BN (F-43m), pair made of carbon on the nitrogen site and carbon on the nitrogen site, charge -1, spin 1/2, about C2v symmetry, nucleus: B with 3 N at 1.56 to 1.59 Å and 1 C at 1.61 Å, 1.61 Å from the atom with the most spin, mean of 2 alike | hybrid DFT (HSE06) (remark: in a test radical the isotropic part was over 25% off the all-electron value) | isotropic ¹¹B hyperfine coupling constant 41.2 MHz | dipolar hyperfine coupling T of ¹¹B (A∥ = a_iso + 2T) 8.26 MHz